Sn6Ru5Co (C2/m, No. 12) was studied in r2SCAN meta-GGA, where its net moment equals 0.4 μB per atom.

FeLiBr2I2 (C2, No. 5) ((001) in-plane biaxial strain of -1.5%) was studied in HSE06 hybrid DFT, where its net moment equals 0.0 μB per atom.

Ni2MgO3 (Cmmm, No. 65) (cell parameters taken from MgCu2O3) was studied in DFT (PBEsol), where its net moment equals 0.2 μB per atom.

Within DFT-LDA, MnSb4Se7 (C2/m) (spins parallel) is found to have a net moment of 0.4 μB per atom.

IrRuNb2O8 (Imm2, No. 44) was studied in DFT (PBEsol), where its net moment equals 0.1 μB per atom.

Within r2SCAN meta-GGA, ZrVS2Se2 (P-3m1, No. 164) is found to have a net moment of 0.2 μB per atom.

Within mBEEF, Ru3MnTi2 (P4/mmm, No. 123) is found to have a net moment of 0.6 μB per atom.

Within HSE06+D3(BJ), V3TiTe8 (R-3m, No. 166) (magnetic configuration: parallel) is found to have a net moment of 0.3 μB per atom.